r²SCAN+rVV10 run on monoclinic Cr₂F₇Tl [C2/m] finished: largest atomic moment = 2.37 μB, magnetisation = 0.00 T, lead of parallel spins over the best other order = -33 meV per magnetic atom
r²SCAN+rVV10 run on KGdO2 [R-3m] finished: volume = 16.4 Å³ per atom
r²SCAN+rVV10 run on monoclinic H₂O₄Pu [Pc] finished: largest atomic moment = 1.64 μB, magnetisation = 0.28 T, lead of parallel spins over the best other order = 1 meV per magnetic atom
PBE run on NiCSe [P213], no spin finished: shear modulus = 96 GPa, Young's modulus = 237 GPa
r2SCAN run on orthorhombic Ir₄ScSi₂Ta [Amm2] finished: net moment = 0.00 μB per atom
r2SCAN run on monoclinic AgBrP₄ [P2₁] finished: energy of formation = -0.15 eV per atom
r2SCAN run on Rb2NaLuF6 [C2/m] finished: net moment = 0.00 μB per atom
r2SCAN run on orthorhombic Li₃NbS₄ [Pmn2₁] finished: calculated band gap = 1.43 eV
r²SCAN+rVV10 run on Sr8Fe2O7N2 [C2/m] finished: net moment = 0.00 μB per atom
r2SCAN run on monoclinic NbO₆V₂ [C2/m] finished: volume = 10.5 Å³ per atom
PBEsol+DMFT at 600 K run on monoclinic MnO₈Re₂ [C2/m] finished: magnetic ions' share of the states at the poorer edge of that gap = 1 %
PBE run on monoclinic Fe₁₃La₂Si₄ [C2/m] finished: energy of formation = -0.24 eV per atom
r²SCAN+U run on triclinic Fe₃O₁₀V₃ [P1] finished: largest atomic moment = 3.91 μB, magnetisation = 0.00 T
r2SCAN run on tetragonal LiO₂Pr [P4/mmm] finished: volume = 12.5 Å³ per atom
HSEsol run on rhombohedral BaI₃Tl [R3̄] finished: volume = 50.0 Å³ per atom
r²SCAN+rVV10 run on Na3ScI6 [P-31c] finished: energy of formation = -1.43 eV per atom